Computed values

Crystal, Space group, Method, Remark, Enthalpy of mixing ΔH_mix from the Pm end members MgZn5SSe5 and MgZn5STe5 [meV/atom]
Zn5MgSTe4Se, No. 6, B1WC, doubtful: it includes the strain energy of another functional's geometry, 16.70